Within rev-vdW-DF2, an ordered monolayer of the amine C10H6F17N (R-NH2 → RNH2*, R = 1H,1H,2H,2H-perfluorodecyl) on bare CoSi2(111), ending in a Si-Co-Si trilayer (packing density 2.73 molecules/nm², 1 per supercell) (remark: this kind of calculation missed its lab check; such changes were mostly too negative) is found to have a change in work function on coating of -1.48 eV.

Within RPBE//rev-vdW-DF2, the reaction SiHCl3* → SiHCl2* + Cl* on Si-terminated TaSi2(10-12) precovered with 7.9 CH3 per nm² (1.53 nm² cell) (remark: not checked against measurements; the surface itself rearranges; the layer rearranges into a higher form than its reference, and a lower one may exist; an adsorbed state may be short-lived; the layer has a lower arrangement that the search missed) is found to have a reaction energy (each species adsorbed separately) of 1.27 eV.

Interstitial P in bixbyite In2O3 (space group Ia-3) (charge +5, no free-carrier scattering) was studied in HSE06 (partly with r²SCAN force constants) + T-matrix and Boltzmann transport (remark: the same calculation in r2SCAN missed its lab check on dopants that give free carriers; the defect's scattering is probably a little low; rough, as an atom is too loosely held to be harmonic), where its threshold defect concentration (lowering the lattice thermal conductivity at 300 K by 10%) equals 3.5e+18 cm⁻³ and its threshold defect concentration (lowering the lattice thermal conductivity at 300 K by 50%) equals 5.8e+19 cm⁻³.

the gas-phase dissociative ionization e⁻ + CoCp(NCMe) → CoCp⁺ + MeCN + 2 e⁻ (NCMe: acetonitrile) was studied in B2GP-PLYP-D3(BJ)//ωB97X-D3(BJ) (remark: not checked against measurements; a ground state's spin is unsure; spin-contaminated), where its thermochemical threshold energy at 0 K equals 7.98 eV.